DFT results

Within LDA, B2 cobalt aluminide is found to have a bulk modulus of 209 GPa. As measured, it has a bulk modulus of 162 GPa (CsCl type).